Calculated properties

| compound | symmetry | method | result |
|---|---|---|---|
| Co₄AgGa₅ | P4/mmm | DFT (r2SCAN) | first-neighbor distance r(Co–Ga) 2.46 Å; first-neighbor distance r(Ag–Ga) 2.87 Å |
| TiTa₃Fe₈ | R3m | DFT (r2SCAN) | first-neighbor distance r(Fe–Fe) 2.41 Å; first-neighbor distance r(Ta–Fe) 2.83 Å; first-neighbor distance r(Ti–Fe) 2.83 Å |
| Fr₂NiH₆ | Fm3̄m | DFT (r2SCAN) | first-neighbor distance r(Ni–H) 1.50 Å; first-neighbor distance r(Fr–H) 3.25 Å |
| La₅Se₇ | C2/m | r2SCAN+rVV10 | first-neighbor distance r(La–Se) 2.93 Å |
| Mg₈AuGa₂ | Immm | DFT (r2SCAN) | first-neighbor distance r(Mg–Au) 2.79 Å; first-neighbor distance r(Mg–Ga) 2.82 Å; first-neighbor distance r(Mg–Mg) 2.94 Å |
| BaHf₄(PO₄)₆ | R3̄ | DFT (r2SCAN) | first-neighbor distance r(P–O) 1.52 Å; first-neighbor distance r(Hf–O) 2.02 Å; first-neighbor distance r(Ba–O) 2.75 Å |
| Y₂Cu₂Ga₃ | C2/m | DFT (r2SCAN) | first-neighbor distance r(Cu–Ga) 2.54 Å; first-neighbor distance r(Ga–Ga) 2.57 Å; first-neighbor distance r(Y–Cu) 2.95 Å |
| Na₂AgNpS₄ | P2/m | DFT (r2SCAN) | first-neighbor distance r(Ag–S) 2.60 Å; first-neighbor distance r(Np–S) 2.60 Å; first-neighbor distance r(Na–S) 2.85 Å |